{"compound": "orthorhombic NiGe", "space_group": "Pnma", "system": "(001) surface, 8.8 Å film", "method": "DFT-LDA", "N(E) within ~0.2 eV of E_F [states/eV per atom]": 0.515}
{"compound": "trigonal ordered Ta0.75Nb0.25S2", "space_group": "P-3m1, #164", "system": "nanosheet, 3 layers thick", "method": "r2SCAN+SOC", "remark": "doubtful", "N(E) within ~0.2 eV of E_F [states/eV per atom]": 0.490}
{"compound": "hexagonal Co-Al compound CoAl(11-20) surface", "space_group": "P-6m2, #187", "system": "8.1 Å slab", "method": "DFT-LDA", "N(E) within ~0.2 eV of E_F [states/eV per atom]": 0.876, "maximum atom-resolved spin moment [μB]": 0.950}
{"compound": "monoclinic TaNbCN(010) surface", "space_group": "Cm, #8", "system": "4.5 Å slab", "method": "DFT-LDA", "N(E) within ~0.2 eV of E_F [states/eV per atom]": 0.687}
{"compound": "hexagonal platinum silicide Pt2Si3(0001) surface", "space_group": "P6_3/mmc, #194", "system": "6.0 Å slab", "method": "PW91", "remark": "doubtful", "N(E) within ~0.2 eV of E_F [states/eV per atom]": 0.327}
{"compound": "WMoSi4", "space_group": "C2/m", "system": "(100) surface, 7.8 Å film", "method": "RPBE", "N(E) within ~0.2 eV of E_F [states/eV per atom]": 0.510}
{"compound": "triclinic Li-Al compound Li9Al4(100) surface", "space_group": "P-1, #2", "system": "4.3 Å slab", "method": "DFT-LDA", "N(E) within ~0.2 eV of E_F [states/eV per atom]": 0.423}
{"compound": "tetragonal Au-Tl compound AuTl2(101) surface", "space_group": "I4/mcm, #140", "system": "11.1 Å slab", "method": "DFT (PBEsol)", "N(E) within ~0.2 eV of E_F [states/eV per atom]": 0.370}
{"compound": "trigonal Co-Ni compound CoNi2", "space_group": "P-3m1, #164", "method": "DFT (r2SCAN)", "N(E) within ~0.2 eV of E_F [states/eV per atom]": 1.003, "average electron speed at the Fermi level [10⁵ m/s]": 3.599, "spin polarisation near the Fermi level [%]": -73.02, "maximum atom-resolved spin moment [μB]": 1.890}
{"compound": "AlB2-type NbB2", "space_group": "P6/mmm", "system": "(11-20) surface, 7.7 Å film", "method": "DFT (PBEsol)", "remark": "doubtful", "N(E) within ~0.2 eV of E_F [states/eV per atom]": 0.248}
{"compound": "TiW", "space_group": "P21/m", "method": "DFT (PBE)", "N(E) within ~0.2 eV of E_F [states/eV per atom]": 1.173, "average electron speed at the Fermi level [10⁵ m/s]": 3.372}
{"compound": "orthorhombic scandium niobium vanadium boride ScNb2VB4(010) surface", "space_group": "Amm2, #38", "system": "5.0 Å slab", "method": "DFT (PBE)", "N(E) within ~0.2 eV of E_F [states/eV per atom]": 0.851}
{"compound": "orthorhombic hafnium molybdenum silicide HfMoSi(010) surface", "space_group": "Pnma, #62", "system": "6.9 Å slab", "method": "DFT (PBE)", "N(E) within ~0.2 eV of E_F [states/eV per atom]": 0.573}
{"compound": "fluorite-type FeSi2", "method": "DFT (PBE)", "N(E) within ~0.2 eV of E_F [states/eV per atom]": 0.842, "average electron speed at the Fermi level [10⁵ m/s]": 4.170, "spin polarisation near the Fermi level [%]": -4.54, "maximum atom-resolved spin moment [μB]": 0.219}
{"compound": "tetragonal calcium palladium germanide CaPd2Ge2", "space_group": "I4/mmm, #139", "method": "DFT (r2SCAN)", "N(E) within ~0.2 eV of E_F [states/eV per atom]": 0.488}
{"compound": "Y2C electride(11-20) surface", "space_group": "R-3m, #166", "system": "7.2 Å slab", "method": "DFT (PBE)", "N(E) within ~0.2 eV of E_F [states/eV per atom]": 0.893}